Q: What does DFT (LDA) give for AgAu2Sn (Pmm2)?
A: The average DOS within approximately ±0.2 eV of the Fermi level is 0.283 states/eV per atom.

Task: estimate the DFT-PBE result for ordered NbAs0.5P0.5 (Imm2, orthorhombic).
Answer: ΔEf -0.86 eV per atom

Task: estimate the BLYP result for ordered Ba0.8Sr0.2ZrO3 (Cmmm, orthorhombic) (remark: doubtful: it includes the strain energy of another functional's geometry).
Answer: ΔEf -3.54 eV per atom

Task: estimate the DFT-PBE result for Hg4SeTe3 (R3m) (+1% uniaxial strain along [0001], other dimensions held).
Answer: strain energy 0.670 meV/atom and uniaxial tensile stress (negative in compression) 0.622 GPa